Simulation summary

| crystal | space group | method | mean density of states in a window of roughly ±0.4 eV centred on E_F [states/eV per atom] | electron spin polarization in an energy window around E_F [%] | arithmetic mean of the Voigt and Reuss shear moduli [GPa] | aggregate Young's modulus Y (VRH) [GPa] | largest normal-mode wavenumber at the simulation cell's Brillouin-zone center [cm⁻¹] | highest spin magnetic moment among all atomic sites [μB] |
|---|---|---|---|---|---|---|---|---|
| Ag12Au4FeMn | No. 2 | DFT-PBEsol | 0.441 | -37.76 | 36.76 | 100.9 | 186.6 | 4.093 |